First-principles data

Crystal; Space group; System; Theory; Result
Rb2PBr5; -; (100) film, thickness ≈ 12 Å, indices referred to the ordered cell, Cl substituted for the outermost Br; GGA-PBEsol; "avg. NN distance rNN 2.676 angstrom; thickness t measured between outermost atomic centres 10.96 angstrom; distance from a substituent to the closest unsubstituted atom of the slab 2.243 angstrom"
(110)-oriented zincblende aluminum arsenide surface; -; slab thickness = 12.1 Å; r²SCAN; "avg. NN distance rNN 2.437 angstrom; film thickness t from the outermost nuclear positions 10.47 angstrom; minimum nearest-neighbour distance 2.417 angstrom"
(100)-oriented Ca2Cu2Ga surface; Immm, orthorhombic; slab thickness = 6.3 Å; r²SCAN; "avg. NN distance rNN 2.657 angstrom; film thickness t from the outermost nuclear positions 4.498 angstrom; minimum nearest-neighbour distance 2.387 angstrom"
LuAu3; -; (100) film, about 7 Å thick, with Cu for the outermost Au; GGA-PBEsol; "avg. NN distance rNN 2.704 angstrom; thickness t measured between outermost atomic centres 4.519 angstrom; distance from a substituent to the closest unsubstituted atom of the slab 2.737 angstrom"
Ti4CuZn; -; (110) film, about 10 Å thick, with Au for the outermost Cu; GGA-PBEsol; "avg. NN distance rNN 2.689 angstrom; thickness t measured between outermost atomic centres 8.194 angstrom; distance from a substituent to the closest unsubstituted atom of the slab 2.674 angstrom"
(11-20)-oriented ε-nickel nitride surface; -; slab thickness = 4.5 Å; r²SCAN; "avg. NN distance rNN 1.812 angstrom; film thickness t from the outermost nuclear positions 3.401 angstrom; minimum nearest-neighbour distance 1.770 angstrom"
(101)-oriented actinium oxybromide surface; P4/nmm, tetragonal; slab thickness = 11.1 Å; HSE; "avg. NN distance rNN 2.680 angstrom; film thickness t from the outermost nuclear positions 10.03 angstrom; minimum nearest-neighbour distance 2.280 angstrom"
SbSeCl; R-3m; sheet, 5 layers; HSE06+D3; "avg. NN distance rNN 2.790 angstrom; thickness t measured between outermost atomic centres 28.41 angstrom; average layer spacing d_avg 6.301 angstrom"
(100)-oriented Pd3Se surface; Cmcm, orthorhombic; slab thickness = 7.7 Å; r²SCAN; "avg. NN distance rNN 2.396 angstrom; film thickness t from the outermost nuclear positions 6.425 angstrom; minimum nearest-neighbour distance 2.358 angstrom"
(100)-oriented Mg4ScSe5 surface; I4/mmm, tetragonal; slab thickness = 7.7 Å; r²SCAN; "avg. NN distance rNN 2.606 angstrom; film thickness t from the outermost nuclear positions 6.161 angstrom; minimum nearest-neighbour distance 2.560 angstrom"
(010)-oriented Ag2HgGeSeTe3 surface; Cm, monoclinic; slab thickness = 8.9 Å; r²SCAN; "avg. NN distance rNN 2.569 angstrom; film thickness t from the outermost nuclear positions 8.810 angstrom; minimum nearest-neighbour distance 2.402 angstrom"
(010)-oriented Zr2Ta2MoC5 surface; Imm2, orthorhombic; slab thickness = 6.8 Å; r²SCAN; "avg. NN distance rNN 2.185 angstrom; film thickness t from the outermost nuclear positions 4.681 angstrom; minimum nearest-neighbour distance 1.993 angstrom"
Pd3AuZn4; P4/mmm; (110) surface, 6.1 Å film; r²SCAN; "avg. NN distance rNN 2.617 angstrom; film thickness t from the outermost nuclear positions 4.286 angstrom; minimum nearest-neighbour distance 2.554 angstrom"
(110)-oriented CoPdNi2 surface; P4/mmm, tetragonal; slab thickness = 9.1 Å; r²SCAN; "avg. NN distance rNN 2.430 angstrom; film thickness t from the outermost nuclear positions 7.701 angstrom; minimum nearest-neighbour distance 2.356 angstrom"
(010)-oriented Ag5SnSe6 surface; C2/m, monoclinic; slab thickness = 5.8 Å; r²SCAN; "avg. NN distance rNN 2.625 angstrom; film thickness t from the outermost nuclear positions 3.618 angstrom; minimum nearest-neighbour distance 2.590 angstrom"
(110)-oriented MgZrRhIn surface; F-43m, cubic; slab thickness = 4.6 Å; r²SCAN; "avg. NN distance rNN 2.769 angstrom; film thickness t from the outermost nuclear positions 4.356 angstrom; minimum nearest-neighbour distance 2.600 angstrom"
(010)-oriented Sc2TiRu3Si3 surface; Amm2, orthorhombic; slab thickness = 11.6 Å; r²SCAN; "avg. NN distance rNN 2.501 angstrom; film thickness t from the outermost nuclear positions 10.47 angstrom; minimum nearest-neighbour distance 2.341 angstrom"
(11-20)-oriented NaSmTe2 surface; R-3m, rhombohedral; slab thickness = 9.0 Å; GGA-PBEsol; "avg. NN distance rNN 3.073 angstrom; film thickness t from the outermost nuclear positions 7.058 angstrom; minimum nearest-neighbour distance 3.018 angstrom"
BiSO3F; P21/m; (100) surface, 9.1 Å film; GGA-PBEsol; "avg. NN distance rNN 1.712 angstrom; film thickness t from the outermost nuclear positions 8.072 angstrom; minimum nearest-neighbour distance 1.520 angstrom"
(100)-oriented Ga2Sn2Bi surface; P4/mbm, tetragonal; slab thickness = 8.5 Å; r²SCAN; "avg. NN distance rNN 2.897 angstrom; film thickness t from the outermost nuclear positions 7.231 angstrom; minimum nearest-neighbour distance 2.828 angstrom"
SrPd5Bi2; -; (001) film, thickness ≈ 12 Å, indices referred to the ordered cell, As substituted for the outermost Bi; GGA-PBEsol; "avg. NN distance rNN 2.651 angstrom; thickness t measured between outermost atomic centres 10.37 angstrom; distance from a substituent to the closest unsubstituted atom of the slab 2.332 angstrom"
Cs3RbK2Sb2; P3m1; (11-20) surface, 6.1 Å film; GGA-PBEsol; "avg. NN distance rNN 3.576 angstrom; film thickness t from the outermost nuclear positions 3.769 angstrom; minimum nearest-neighbour distance 3.346 angstrom"
Ti2Ni2AlBi; I-42d; (110) surface, 4.1 Å film; GGA-PBEsol; "avg. NN distance rNN 2.349 angstrom; film thickness t from the outermost nuclear positions 2.934 angstrom; minimum nearest-neighbour distance 2.246 angstrom"
In5Cl3I2; C2/m; (010) surface, 4.8 Å film; HSE; "avg. NN distance rNN 2.943 angstrom; film thickness t from the outermost nuclear positions 2.788 angstrom; minimum nearest-neighbour distance 2.765 angstrom"
(100)-oriented strontium molybdate surface; Cmcm, orthorhombic; slab thickness = 3.8 Å; HSE; "avg. NN distance rNN 1.875 angstrom; film thickness t from the outermost nuclear positions 2.671 angstrom; minimum nearest-neighbour distance 1.734 angstrom"
Nb8Co; I4/mmm; (100) surface, 19.2 Å film; GGA-PBEsol; "avg. NN distance rNN 2.699 angstrom; film thickness t from the outermost nuclear positions 17.38 angstrom; minimum nearest-neighbour distance 2.501 angstrom"
(110)-oriented plutonium monotelluride surface; Fm-3m, cubic; slab thickness = 10.9 Å; GGA-PBEsol; "avg. NN distance rNN 3.055 angstrom; film thickness t from the outermost nuclear positions 8.990 angstrom; minimum nearest-neighbour distance 3.007 angstrom"
(100)-oriented CoVO4 surface; C2/m, monoclinic; slab thickness = 16.6 Å; HSE; "avg. NN distance rNN 1.731 angstrom; film thickness t from the outermost nuclear positions 17.29 angstrom; minimum nearest-neighbour distance 1.549 angstrom"
(001)-oriented MgHf5Ir6 surface; Immm, orthorhombic; slab thickness = 6.5 Å; r²SCAN; "avg. NN distance rNN 2.747 angstrom; film thickness t from the outermost nuclear positions 4.670 angstrom; minimum nearest-neighbour distance 2.687 angstrom"
(001)-oriented calcium peroxide surface; Immm, orthorhombic; slab thickness = 9.1 Å; HSE; "avg. NN distance rNN 1.762 angstrom; film thickness t from the outermost nuclear positions 6.891 angstrom; minimum nearest-neighbour distance 1.465 angstrom"
(100)-oriented CaMg2Cu2 surface; I4/mmm, tetragonal; slab thickness = 4.2 Å; r²SCAN; "avg. NN distance rNN 2.579 angstrom; film thickness t from the outermost nuclear positions 2.225 angstrom; minimum nearest-neighbour distance 2.352 angstrom"
magnesium molybdate; C2/c, monoclinic; sheet, 1-layer; HSE06+D3; "avg. NN distance rNN 1.825 angstrom; thickness t measured between outermost atomic centres 4.383 angstrom; a 4.812 angstrom; b lattice parameter 4.857 angstrom"